GGA-PBEsol run on RuNi4Al5 (P4/m), (110) surface, 13.6 Å film finished: surface energy = 2.28 J/m²
r²SCAN run on rhombohedral Ba-Ag-Zn compound BaAgZn2(11-20) (R3m, rhombohedral), 9.0 Å thin film finished: surface energy = 0.70 J/m²
r²SCAN run on tetragonal Ti-Ta-Co compound Ti2TaCo3(101) (P4/mmm, tetragonal), 8.2 Å thin film finished: surface energy = 2.57 J/m²
GGA-PBEsol run on Cr2Mn (P-3m1), (0001) surface, 12.2 Å film (remark: doubtful) finished: surface energy = 3.62 J/m²
DFT-LDA run on CaAgGe2 (P21/m), (010) surface, 8.5 Å film finished: surface energy = 0.94 J/m²
MACE-MPA-0 (machine-learned potential) run on triclinic Ag3Br2Cl2(100) (P-1, triclinic), 7.8 Å thin film finished: surface energy = 0.10 J/m²
BEEF-vdW run on TaW6 (R-3), (10-10) surface, 10.3 Å film (remark: doubtful: it includes the strain energy of another functional's geometry) finished: surface energy = 3.60 J/m²
r²SCAN run on monoclinic W-Ag compound W6Ag(100) (C2/m, monoclinic), 9.4 Å thin film finished: surface energy = 3.42 J/m²
r²SCAN+SOC run on rhombohedral rubidium thallium iodide RbTlI2(10-10) (R-3m, rhombohedral), 4.3 Å thin film (remark: doubtful: it includes the strain energy of another functional's geometry) finished: surface energy = 0.18 J/m²
r²SCAN run on hexagonal Fe2Si (diiron silicide) (P-62m, hexagonal), (10-10) slab, 16.7 Å thin film finished: surface energy = 2.26 J/m²
EAM (force field) run on tetragonal Ti-Co-Cu compound Ti6CoCu(100) (I4/mmm, tetragonal), 10.5 Å thin film finished: surface energy = 1.49 J/m²
r²SCAN+rVV10 run on tetragonal Ti-Nb-Zn compound Ti4Nb4Zn(100) (I4/mmm, tetragonal), 9.4 Å thin film finished: surface energy = 2.41 J/m²
r²SCAN run on lithium azide (LiN3) (C2/m), (010) surface, 8.2 Å film finished: surface energy = 0.25 J/m²
GGA-PBEsol run on V3Mo3Si2 (R32), (10-10) surface, 5.8 Å film finished: surface energy = 3.09 J/m²
PET-OMAD-S (machine-learned potential) run on Sc3IrRh2Sn3 (P-62m), (10-10) surface, 12.8 Å film finished: surface energy = 1.47 J/m²
GGA-PBEsol run on cubic Ru-Fe-Al compound RuFeAl2(110) (Fm-3m, cubic), 6.2 Å thin film finished: surface energy = 2.36 J/m²